Calculated properties

Q: What does r²SCAN shifted to the HSE06 gap give for monoclinic Hg2IrLi2O6 in No. 12?
A: The theoretical onset–gap separation (E_onset − E_gap) is 0.11 eV, the energy at which direct absorption first reaches 10 per micrometre is 1.50 eV, the direct optical absorption coefficient α at λ = 589 nm is 0.23 per μm and the ideal solar conversion efficiency of a 0.5 micron thick PV cell without phonon-assisted absorption is 25.1 %.

Q: What does r²SCAN+rVV10 shifted to the HSE06 gap give for tetragonal MnNa2Se4Sn in No. 82?
A: The theoretical onset–gap separation (E_onset − E_gap) is 0.07 eV, the energy at which direct absorption first reaches 10 per micrometre is 2.62 eV, the direct optical absorption coefficient α at λ = 589 nm is 0.00 per μm and the ideal solar conversion efficiency of a 0.5 micron thick PV cell without phonon-assisted absorption is 16.0 %.

Q: What does r²SCAN+rVV10 shifted to the HSE06 gap give for C14H14Cl2HgN2O in P-1?
A: The theoretical onset–gap separation (E_onset − E_gap) is 0.06 eV, the energy at which direct absorption first reaches 10 per micrometre is 2.92 eV, the direct optical absorption coefficient α at λ = 589 nm is 0.00 per μm and the ideal solar conversion efficiency of a 0.5 micron thick PV cell without phonon-assisted absorption is 6.3 %.

Q: What does r²SCAN shifted to the HSE06 gap + spin-orbit coupling give for hexagonal tungsten ditelluride (WTe2) in No. 187?
A: The theoretical onset–gap separation (E_onset − E_gap) is 0.07 eV, the energy at which direct absorption first reaches 10 per micrometre is 1.76 eV, the direct optical absorption coefficient α at λ = 589 nm is 22 per μm and the ideal solar conversion efficiency of a 0.5 micron thick PV cell without phonon-assisted absorption is 30.7 %.